Calculations on an O atom (bonded to 3 Ga; 3.94 Å from the defect) at interstitial H (charge -1; as a hydroxyl; nearest metals In at 2.6 Å, In at 2.7 Å, Ga at 2.8 Å, In at 2.8 Å and In at 3.0 Å) in a-InGaZnO₄ model prepared by cooling at 270 K/ps with LAK on r2SCAN geometries (remark: such values missed their lab check; a learned potential made the glass; metals trap two of the electrons, and in HSE06 such forms are almost never as stable as charge +1; includes a lasting rearrangement of the glass) yield a C_Q (e²qQ/h) of ¹⁷O of 5.16 MHz.